Computed values

(100)-oriented Ca2RuO4 surface (space group P21/c) by r2SCAN => E_surf 0.9 J/m2
VNi (space group P4/mmm) by r2SCAN => magnetic moment per atom 0.0 Bohr magnetons per atom
BaIn2Sb4 (space group Pnma) by HSE06 => calculated band gap 0.6 eV; vs expt.: band gap 0.1 eV (approximate)
CuScSe2 (space group I-42d) by r2SCAN+rVV10 => formation energy per atom -1.1 eV atom⁻¹
In2GeS (space group I-42d) by r2SCAN => density ρ 4.99 g/cc, formation energy with respect to competing phases 16 meV per atom, cohesive energy of the solid 3.25 eV atom⁻¹
Ti4Zn2O (space group Fd-3m) by r2SCAN => formation energy per atom -1.0 eV atom⁻¹
RbLiMoO4 (space group P63) by r2SCAN => magnetic moment per atom 0.0 Bohr magnetons per atom
La6MoO12 (space group R-3) by r2SCAN, quasi-harmonic to first order => average linear CTE at 300 K (r2SCAN) 9.7 ppm/K, mean αL (r²SCAN, 300–1000 K) 10.6 ppm/K, r2SCAN Grüneisen parameter γ at 300 K 1.72, αV BT (300 K, r²SCAN) 3.72 MPa/K
Ag2HgSiSeS3 (space group Cm) by HSE06 => volume 23 Å³/atom
Mg6MnO8 (space group Fm-3m) by PBEsol+DMFT at 600 K, paramagnetic => largest equal-time local moment along one axis in DMFT 3.20 μB, max. long-lived local moment mz (DMFT, PM phase) 3.00 μB
Cs2AgAlF6 (space group Fm-3m) by r2SCAN => density ρ 5.20 g/cc, formation energy with respect to competing phases -21 meV per atom, cohesive energy of the solid 4.37 eV atom⁻¹
TaCo2Ni (space group R-3m), double counting: fixed, kelvin: 600 by PBEsol+DMFT at 600 K with a fixed double counting, paramagnetic => energy gap from paramagnetic DMFT 0.0 eV, DMFT mass renormalization 1.50, electronic specific heat coefficient γ per formula unit from dynamical mean-field theory 13.6 mJ/(mol K²), max. long-lived local moment mz (DMFT, PM phase) 0.20 μB, largest equal-time local moment along one axis in DMFT 1.44 μB